crystal & symmetry & method & remark & result \\
\hline
Ia-3 La2O3(110) on Pm-3m SrZrO3(110) & - & r2SCAN+rVV10 with HSE06 band edges & - & VBM of La$_2$O$_3$ relative to SrZrO$_3$ 0.355 eV; CBM of La$_2$O$_3$ relative to SrZrO$_3$ 0.416 eV \\
P-3m1 CaZn2As2(10-11) on P21/c HfO2(10-1) & - & r2SCAN+rVV10 & - & work of separation 1.11 J/m2; shortest nearest-neighbor distance across the interface 1.97 Å; interfacial dipole energy 0.487 eV \\
HfPtZn$_2$ & Cmcm & DFT (r2SCAN) & - & bulk modulus 144 GPa \\
film of Cr$_3$C(010) on PdTe(10$\bar{1}$0) & - & r2SCAN+rVV10 & - & work of separation 3.31 J/m2; shortest nearest-neighbor distance across the interface 2.54 Å; work function difference (Cr$_3$C minus PdTe) -0.282 eV \\
NdMg$_2$(111)/TaBO$_4$(100) & - & r2SCAN+rVV10 with HSE06 band edges & this method failed a lab check: a barrier's change between two metals on one substrate; 4f levels left out & φ$_{Bn}$ 0.674 eV; φ$_{Bp}$ 4.62 eV \\
TbTe(100)/PbZrO$_3$(001) & - & r2SCAN+rVV10 with HSE06 band edges & this method failed a lab check: a barrier's change between two metals on one substrate; 4f levels left out & φ$_{Bn}$ 0.194 eV; φ$_{Bp}$ 3.34 eV \\
bilayer with Bi$_2$Te$_2$S on top of TiNBr & - & r2SCAN+rVV10 & unreliable, as it has next to no gap & E$_b$ 11.7 meV Å⁻²; vdW gap width 3.63 Å; interface dipole potential step -0.0466 eV \\
HfSe$_2$(0001) grown on TeO$_2$(110) & - & r2SCAN+rVV10 with HSE06 band edges & - & VBM of HfSe$_2$ relative to TeO$_2$ -0.0223 eV; CBM of HfSe$_2$ relative to TeO$_2$ -3.15 eV \\
Fm-3m Cu(100) on R-3 CaMgC2O6(10-14) & - & r2SCAN+rVV10 & this method failed a lab check: work of separation & work of separation 0.588 J/m2 \\
C2/c GdNbO4(010) on 4H SiC(11-20) & - & r2SCAN+rVV10 & - & work of separation 2.92 J/m2; shortest nearest-neighbor distance across the interface 1.69 Å; interfacial dipole energy -1.11 eV \\
film of PdCoO$_2$(01$\bar{1}$2) on Cu(110), lattice match 3 & - & r2SCAN+rVV10 & - & work of separation 2.11 J/m2; shortest nearest-neighbor distance across the interface 1.98 Å; work function difference (PdCoO$_2$ minus Cu) 0.461 eV \\
Fm-3m TiN(100) on I4/mmm Dy2O2Te(101) & - & r2SCAN+rVV10 & - & shortest nearest-neighbor distance across the interface 2.14 Å; interfacial dipole energy 0.803 eV \\
film of KLaTe$_2$(01$\bar{1}$2) on BaSnO$_3$(110) & - & r2SCAN+rVV10 & - & work of separation 1.42 J/m2; shortest nearest-neighbor distance across the interface 2.24 Å; interfacial dipole energy 1.57 eV \\
film of Au(111) on SrZnO$_2$(001) & - & r2SCAN+rVV10 & - & shortest nearest-neighbor distance across the interface 2.33 Å; interfacial dipole energy 1.09 eV \\
LaSi2 on GaAs(001) & - & DFT (r2SCAN) & - & interfacial energy per unit area (γ$_{int}$) 0.0174 J/m2 \\
trigonal SiO$_2$(10$\bar{1}$0) grown on Ar(110) & - & r2SCAN+rVV10 with HSE06 band edges & - & VBM of SiO$_2$ relative to Ar 1.14 eV; CBM of SiO$_2$ relative to Ar -1.41 eV \\
film of Na(110) on MnSb(10$\bar{1}$0) & - & r2SCAN+rVV10 & - & work of separation 1.28 J/m2; shortest nearest-neighbor distance across the interface 3.07 Å; work function difference (Na minus MnSb) -1.65 eV \\
R-3c Al2O3(01-12) on Imm2 SrSi6N8(010), fit 2 & - & r2SCAN+rVV10 & - & work of separation 1.98 J/m2; shortest nearest-neighbor distance across the interface 1.68 Å; interfacial dipole energy -1.32 eV \\
MgI2 on HfSSe & - & r2SCAN+rVV10 & - & E$_b$ 11.0 meV Å⁻²; vdW gap width 3.69 Å; interface dipole potential step -0.105 eV \\
film of Ag$_3$Sn(100) on Au(100), lattice match 4 & - & r2SCAN+rVV10 & - & work of separation 2.18 J/m2; shortest nearest-neighbor distance across the interface 2.67 Å; work function difference (Ag$_3$Sn minus Au) -0.609 eV \\
Ni(111) on a rock salt-structured VC(001) substrate & - & r2SCAN+rVV10 & - & work of separation 3.40 J/m2; W$_{ad}$ (capped at 2γ_metal) 3.40 J/m2; contact angle (CA) 67.9 degrees; interfacial spacing d 1.72 Å \\
film of cubic ZrO$_2$(111) on Ba$_3$As$_2$O$_8$(0001) & - & r2SCAN+rVV10 & - & work of separation 0.733 J/m2; shortest nearest-neighbor distance across the interface 2.09 Å; interfacial dipole energy 2.48 eV \\
BeTe(100) grown on Ag$_2$O$_3$(010) & - & r2SCAN+rVV10 with HSE06 band edges & - & VBM of BeTe relative to Ag$_2$O$_3$ 1.43 eV; CBM of BeTe relative to Ag$_2$O$_3$ 2.11 eV \\
AlF$_3$(01$\bar{1}$2) grown on SrO$_2$(001) & - & r2SCAN+rVV10 with HSE06 band edges & - & VBM of AlF$_3$ relative to SrO$_2$ -7.69 eV; CBM of AlF$_3$ relative to SrO$_2$ -1.65 eV \\